First-principles data

| compound | symmetry | system | theory | result |
|---|---|---|---|---|
| FeMnB2 | No. 26 | - | MACE-MPA-0 (machine-learned potential) | enthalpy of formation -0.46 eV/atom |
| WC-type NbN (11-20) surface | - | 8.9 Å film | PBE | mean nearest-neighbor separation 2.159 Å; film thickness t from the outermost nuclear positions 7.214 Å; shortest interatomic contact 2.057 Å |
| CoNiSi4 | P4/mmm | Fe substituting for Ni, 1 in 4 | PBEsol | a 3.768 Å; c-axis lattice parameter 5.331 Å; mean dopant–neighbour distance over the 8 closest atoms 2.288 Å; volume change per atom -0.186 % |
| Al4Ni3 (001) surface | No. 12 | 9.1 Å film | PBEsol | N(E) within ~0.2 eV of EF 0.556 states/eV per atom |